Calculated properties

interstitial H near the Si3N4/Si(001) interface, interface 1, 8.5 Å deep in Si, 2 bonded Si neighbours when charged +1, 1 when charged -1 by HSE06 (remark: one site in one model; a metastable level; this method missed its lab check) -> transition level above valence band of amorphous Si3N4 (0/-1) 2.32 eV, transition level below conduction band of amorphous Si3N4 (0/-1) 2.12 eV